Simulation summary

SrNi$_3$O$_6$ (R$\bar{3}$c, no. 167)
functional: r2SCAN+U
net magnetic moment: 0.00 μB/atom

CuNiS$_4$ (P2$_1$/c, no. 14)
functional: r2SCAN+rVV10
net magnetic moment: 0.00 μB/atom

SrAlNbO$_5$ (C2/c, no. 15)
functional: r2SCAN
net magnetic moment: 0.00 μB/atom

Sb2O3 (I-43m)
functional: PBE
net magnetic moment: 0.00 μB/atom

Zn$_2$GaAsTe$_2$ (Pmn2$_1$, no. 31)
functional: r2SCAN+rVV10
net magnetic moment: 0.00 μB/atom

CuNi$_2$TeO$_6$ (P1, no. 1)
functional: r2SCAN
remark: the magnetic order is undecided
net magnetic moment: 0.00 μB/atom

Pr$_2$CuScO$_6$ (P2$_1$/c, no. 14)
functional: r2SCAN
remark: 4f moments left out
net magnetic moment: 0.00 μB/atom

CaRh$_2$In (Fm$\bar{3}$m, no. 225)
functional: r2SCAN
net magnetic moment: 0.00 μB/atom

CsBi$_2$O$_3$I (R3m, no. 160)
functional: r2SCAN+rVV10
net magnetic moment: 0.00 μB/atom

Li$_4$Rh$_7$As$_6$ (Im$\bar{3}$m, no. 229)
functional: PBE
net magnetic moment: 0.00 μB/atom

KCdInSb$_2$ (I$\bar{4}$m2, no. 119)
functional: r2SCAN+rVV10
net magnetic moment: 0.00 μB/atom

KNbAs$_2$ (I$\bar{4}$2d, no. 122)
functional: PBE
net magnetic moment: 0.00 μB/atom

FeAl(PO$_4$)$_2$ (C2, no. 5)
functional: r2SCAN+U
net magnetic moment: 0.00 μB/atom

FeCo$_2$B (Pnma, no. 62)
functional: r2SCAN
net magnetic moment: 1.39 μB/atom

YScPd$_2$ (Fm$\bar{3}$m, no. 225)
functional: r2SCAN
net magnetic moment: 0.00 μB/atom

ZrTi$_2$N$_3$I$_3$ (P2$_1$/m, no. 11)
functional: r2SCAN+rVV10
net magnetic moment: 0.00 μB/atom

KB$_5$C (P4/nmm, no. 129)
functional: PBE
net magnetic moment: 0.00 μB/atom

Ac$_2$GeI$_2$ (R$\bar{3}$m, no. 166)
functional: r2SCAN+rVV10
net magnetic moment: 0.00 μB/atom

BaFe$_2$O$_4$ (P$\bar{6}$2c, no. 190)
functional: r2SCAN+U
net magnetic moment: 0.00 μB/atom

LiRu$_3$Si$_2$ (I4/mmm, no. 139)
functional: PBEsol
net magnetic moment: 0.00 μB/atom

Tl$_2$MnCl$_6$ (Fm$\bar{3}$m, no. 225)
functional: PBE
net magnetic moment: 0.00 μB/atom

Mn2RuPt (I4/mmm)
functional: PBE
net magnetic moment: 0.00 μB/atom

Hg$_2$Ge$_2$B$_4$O$_{11}$ (P1, no. 1)
functional: PBE
net magnetic moment: 0.00 μB/atom

NiBe7B2 (I4/mmm)
functional: r2SCAN
net magnetic moment: 0.00 μB/atom

Mg$_2$(BH$_4$)$_3$H (R32, no. 155)
functional: PBE
net magnetic moment: 0.00 μB/atom

YPtAs-type BaPtAs (P6$_3$/mmc, no. 194)
functional: r2SCAN
net magnetic moment: 0.00 μB/atom

NaMn$_2$AsTe (P2$_1$/m, no. 11)
functional: r2SCAN+rVV10
net magnetic moment: 0.00 μB/atom

BaPbLaFeO$_6$ (P2$_1$, no. 4)
functional: r2SCAN+U
net magnetic moment: 0.00 μB/atom

Na$_2$MnF$_6$ (P$\bar{3}$1m, no. 162)
functional: r2SCAN+U+rVV10
remark: the magnetic order is undecided
net magnetic moment: 0.33 μB/atom

trigonal Ti$_2$C (R$\bar{3}$m, no. 166)
functional: r2SCAN
net magnetic moment: 0.00 μB/atom

Li$_2$PbYbF$_6$ (Fm$\bar{3}$m, no. 225)
functional: HSE06
net magnetic moment: 0.00 μB/atom

InAlF$_6$ (R$\bar{3}$, no. 148)
functional: PBE
net magnetic moment: 0.00 μB/atom